Calculated properties

r2SCAN predicts that Ru-99 Moessbauer spectrometry of La5PdRu2 (I4/mcm) has an isomer shift against Ru metal (Ru) of 0.17 mm/s, a quadrupole coupling (Ru) of -0.35 mm/s, a field gradient Vzz (Ru) of -4.49 ×10²¹ V/m² and a field gradient's asymmetry (Ru) of 0.36. r2SCAN gives Ru-99 Moessbauer spectrometry of AcRu2U (R-3m) an isomer shift against Ru metal (Ru) of -0.05 mm/s, a quadrupole coupling (Ru) of -0.60 mm/s, a field gradient Vzz (Ru) of -7.75 ×10²¹ V/m² and a field gradient's asymmetry (Ru) of 0.00. r2SCAN gives the 99Ru Mössbauer spectrum of Ca3Ru4Ga4 (I-43m) an isomer shift against Ru metal (Ru) of -0.20 mm/s, a quadrupole coupling (Ru) of -0.52 mm/s, a field gradient Vzz (Ru) of -6.77 ×10²¹ V/m² and a field gradient's asymmetry (Ru) of 0.00. r2SCAN gives Ru-99 Moessbauer spectrometry of CsO8Ru2 (R-3m) an isomer shift against Ru metal (Ru) of 0.92 mm/s, a quadrupole coupling (Ru) of -0.17 mm/s, a field gradient Vzz (Ru) of -2.22 ×10²¹ V/m² and a field gradient's asymmetry (Ru) of 0.01. r2SCAN predicts that the 99Ru Mössbauer spectrum of Zr3RuIr2Ga3 (P-62m) has an isomer shift against Ru metal (Ru) of -0.39 mm/s, a quadrupole coupling (Ru) of 1.24 mm/s, a field gradient Vzz (Ru) of 16.0 ×10²¹ V/m² and a field gradient's asymmetry (Ru) of 0.00. r2SCAN gives Ru-99 Moessbauer spectrometry of K2O6RuU (Fm-3m) an isomer shift against Ru metal (Ru) of -0.24 mm/s, a quadrupole coupling (Ru) of 0.63 mm/s, a field gradient Vzz (Ru) of 8.17 ×10²¹ V/m² and a field gradient's asymmetry (Ru) of 0.00. r2SCAN predicts that the 99Ru Mössbauer spectrum of HfZrRu2 (Fm-3m) has an isomer shift against Ru metal (Ru) of -0.07 mm/s and a quadrupole coupling (Ru) of 0.00 mm/s. r2SCAN predicts that the 99Ru Mössbauer spectrum of AgNiRuF6 (P-31c) has an isomer shift against Ru metal (Ru) of -0.77 mm/s, a quadrupole coupling (Ru) of 1.40 mm/s, a field gradient Vzz (Ru) of 18.1 ×10²¹ V/m² and a field gradient's asymmetry (Ru) of 0.00. r2SCAN gives Ru-99 Moessbauer spectrometry of B4Ru4Th (I41/acd) an isomer shift against Ru metal (Ru) of -0.24 mm/s, a quadrupole coupling (Ru) of 0.39 mm/s, a field gradient Vzz (Ru) of 5.08 ×10²¹ V/m² and a field gradient's asymmetry (Ru) of 0.80. r2SCAN gives Ru-99 Moessbauer spectrometry of Nb2RuTa (P4/mmm) an isomer shift against Ru metal (Ru) of 0.05 mm/s, a quadrupole coupling (Ru) of 0.64 mm/s, a field gradient Vzz (Ru) of 8.23 ×10²¹ V/m² and a field gradient's asymmetry (Ru) of 0.00. r2SCAN predicts that Ru-99 Moessbauer spectrometry of AsORuTb (P4/nmm) has an isomer shift against Ru metal (Ru) of -0.47 mm/s, a quadrupole coupling (Ru) of 0.37 mm/s, a field gradient Vzz (Ru) of 4.78 ×10²¹ V/m² and a field gradient's asymmetry (Ru) of 0.00. r2SCAN predicts that the 99Ru Mössbauer spectrum of GeRuSe (Pmn21) has an isomer shift against Ru metal (Ru) of -0.47 mm/s, a quadrupole coupling (Ru) of 1.10 mm/s, a field gradient Vzz (Ru) of 14.2 ×10²¹ V/m² and a field gradient's asymmetry (Ru) of 0.90. r2SCAN predicts that Ru-99 Moessbauer spectrometry of half-Heusler RuTeZr has an isomer shift against Ru metal (Ru) of -0.52 mm/s and a quadrupole coupling (Ru) of 0.00 mm/s. r2SCAN predicts that Ru-99 Moessbauer spectrometry of O5Ru2 (C2/m) has an isomer shift against Ru metal (Ru) of -0.01 mm/s, a quadrupole coupling (Ru) of 0.62 mm/s, a field gradient Vzz (Ru) of 7.96 ×10²¹ V/m² and a field gradient's asymmetry (Ru) of 0.90. r2SCAN gives the 99Ru Mössbauer spectrum of Sc6RuGa2 (P-62m) an isomer shift against Ru metal (Ru) of 0.32 mm/s, a quadrupole coupling (Ru) of 0.72 mm/s, a field gradient Vzz (Ru) of 9.24 ×10²¹ V/m² and a field gradient's asymmetry (Ru) of 0.00. r2SCAN gives Ru-99 Moessbauer spectrometry of PtRuSc2 (P4/mmm) an isomer shift against Ru metal (Ru) of -0.22 mm/s, a quadrupole coupling (Ru) of -0.29 mm/s, a field gradient Vzz (Ru) of -3.80 ×10²¹ V/m² and a field gradient's asymmetry (Ru) of 0.00. r2SCAN gives Ru-99 Moessbauer spectrometry of O4RuSr2 (I41/acd) an isomer shift against Ru metal (Ru) of -0.28 mm/s. r2SCAN gives Ru-99 Moessbauer spectrometry of CaGeNRu2 (Cmcm) an isomer shift against Ru metal (Ru) of -0.29 mm/s, a quadrupole coupling (Ru) of 0.67 mm/s, a field gradient Vzz (Ru) of 8.67 ×10²¹ V/m² and a field gradient's asymmetry (Ru) of 0.91. r2SCAN predicts that Ru-99 Moessbauer spectrometry of Al5LaRu (P4/mmm) has an isomer shift against Ru metal (Ru) of -0.18 mm/s, a quadrupole coupling (Ru) of -0.16 mm/s, a field gradient Vzz (Ru) of -2.09 ×10²¹ V/m² and a field gradient's asymmetry (Ru) of 0.00. r2SCAN predicts that the 99Ru Mössbauer spectrum of Mg8RuSn2 (Immm) has an isomer shift against Ru metal (Ru) of -0.43 mm/s, a quadrupole coupling (Ru) of -0.50 mm/s, a field gradient Vzz (Ru) of -6.41 ×10²¹ V/m² and a field gradient's asymmetry (Ru) of 0.66. r2SCAN gives Ru-99 Moessbauer spectrometry of Rh8Ru2V (C2/m) an isomer shift against Ru metal (Ru) of -0.05 mm/s, a quadrupole coupling (Ru) of 0.12 mm/s, a field gradient Vzz (Ru) of 1.56 ×10²¹ V/m² and a field gradient's asymmetry (Ru) of 0.49. r2SCAN gives Ru-99 Moessbauer spectrometry of AlMn2Ru (F-43m) an isomer shift against Ru metal (Ru) of -0.22 mm/s, a quadrupole coupling (Ru) of 0.10 mm/s, a field gradient Vzz (Ru) of 1.29 ×10²¹ V/m² and a field gradient's asymmetry (Ru) of 0.00. r2SCAN+rVV10 predicts that the 99Ru Mössbauer spectrum of La3RuBi (Pnma) has an isomer shift against Ru metal (Ru) of 0.33 mm/s, a quadrupole coupling (Ru) of 0.85 mm/s, a field gradient Vzz (Ru) of 11.0 ×10²¹ V/m² and a field gradient's asymmetry (Ru) of 0.67. r2SCAN gives Ru-99 Moessbauer spectrometry of CrNb2Ru (Fm-3m) an isomer shift against Ru metal (Ru) of 0.20 mm/s and a quadrupole coupling (Ru) of 0.00 mm/s.